DFT results

* phenakite (Be2SiO4): r2SCAN shifted to the HSE06 gap direct absorption onset at α = 1 μm⁻¹ 8.21 eV, computed blueshift of the absorption onset from the bandgap 0.32 eV, direct absorption onset at α = 10 μm⁻¹ 9.39 eV, α at 589 nm (direct transitions only) 0.00 per μm, ideal PCE at 0.5 μm absorber thickness (direct transitions only) 0.0 %
* monoclinic TlBiF4 (P2_1/m): r2SCAN shifted to the HSE06 gap + spin-orbit coupling direct absorption onset at α = 1 μm⁻¹ 4.73 eV, computed blueshift of the absorption onset from the bandgap 0.50 eV, direct absorption onset at α = 10 μm⁻¹ 4.73 eV, α at 589 nm (direct transitions only) 0.00 per μm, ideal PCE at 0.5 μm absorber thickness (direct transitions only) 0.0 %